First-principles data

With ωB97X-D3(BJ), we obtain for gaseous Nb((CH3)3CN)(N(CH3)2)2(C2H5) a dipole moment of 1.63 D.

Calculations on gaseous IrH(CH3O)(hfac)(CO) (hfac: hexafluoroacetylacetonate) with ωB97X-D3(BJ) yield a dipole moment of 1.39 D.

Calculations on gaseous BCl(OH)2 with ωB97X-D3(BJ) yield a dipole moment of 1.09 D.

Calculations on gaseous WO2(CH3)2 with ωB97X-D3(BJ) yield a dipole moment of 3.90 D.

Calculations on gaseous Ni(CH3N(CH3)NH)Cl with ωB97X-D3(BJ) (remark: a ground state's spin is unsure) yield a dipole moment of 5.98 D.

Calculations on gaseous P(NH2)(NHtBu)2 (name: aminobis(tert-butylamino)phosphine) with ωB97M-V without VV10//ωB97X-D3(BJ) yield a dipole moment of 0.85 D.

Calculations on gaseous MoCpBr(CO)2 with ωB97X-D3(BJ) yield a dipole moment of 5.05 D.

Calculations on gaseous RhH(SiCl3)Cl(CO) with ωB97X-D3(BJ) yield a dipole moment of 3.30 D.

Calculations on gaseous GeH3N(C(CH3)(NCH3))(CH3) with ωB97X-D3(BJ) yield a dipole moment of 2.56 D.